DFT results

1. monoclinic O4 Rb2 W1 in C2/m, #12: r2SCAN elastic constant C11 53.9 GPa, elastic constant C12 20.7 GPa, elastic constant C13 17.9 GPa, elastic constant C22 44.4 GPa, elastic constant C23 12.9 GPa, elastic constant C33 64.5 GPa
2. tetragonal Ga4 Ir3 Y2 Zn1 in P-4m2, #115: r2SCAN elastic constant C11 148 GPa, elastic constant C12 121 GPa, elastic constant C13 128 GPa, elastic constant C33 196 GPa, elastic constant C44 45.2 GPa, elastic constant C66 37.4 GPa